DFT results

Calculations on a bilayer with SnSe on top of PtTeS with r2SCAN+rVV10 (remark: unreliable, as it has next to no gap) yield an E_bind of 25.4 meV Å⁻², a van der Waals gap of 2.96 angstrom and a potential step due to the interface dipole of -0.889 eV. Calculations on Fd-3m Si(111) on R-3m Sb2Te3(0001) with r2SCAN+rVV10 with HSE06 band edges yield a valence band step from the substrate to the film of -0.108 eV and a conduction band step from the substrate to the film of 0.796 eV.